Simulation summary

Q: What does r2SCAN+U give for Sr2MnAlO5 [Ima2] (at 600 K)?
A: The cubic forces at classical thermal displacements percent of harmonic is 22, the four phonon percent of heat carrying phonons scattering is 23 and the tunnelling percent of conductivity is 39.

Task: estimate the r²SCAN result for hexagonal Rb2GeSi3O9 [P6_3/m, #176] (at a temperature of 300 K).
Answer: cubic forces at classical thermal displacements percent of harmonic 14, four phonon percent of heat carrying phonons scattering 10 and tunnelling percent of conductivity 12